formula  symmetry  system  functional  remark  result
bismuthinite (Bi2S3)  Pnma  V on Bi's site, site 4c at 0.01 0.25 0.17  r²SCAN+rVV10 with HSE06 band edges  -  zero phonon line (hole capture at charge 0) 1.01 eV; relaxation energy (hole capture at charge 0) 0.58 eV; mean phonon energy (hole capture at charge 0) 16 meV; lower bound on the Huang Rhys factor (hole capture at charge 0) 36.5; classical barrier to nonradiative capture (hole capture at charge 0) 0.08 eV; emission peak if radiative (hole capture at charge 0) 0.43 eV
ZnGaInO4  P2/m, No. 10  Vac_Ga–N_O complex, an ordered alloy  PBE0  the host may rearrange around N_O–v_Ga(0); the host may rearrange around v_Ga(0); v_Ga can rearrange into a lower defect  binding energy (positive if they attract) (N_O(0) + v_Ga(0) → N_O–v_Ga(0)) 3.36 eV
CuS2C2N2  P-1, No. 2  (001) surface, S-terminated, with C beneath, from the bulk band edges  hybrid DFT (HSE06)  -  electron affinity 4.68 eV
CoMgBO4  Pnma, No. 62  Pr_Mg center  r²SCAN with HSE06 band edges  -  emission width at 300 K (hole capture at charge 0) 0.46 eV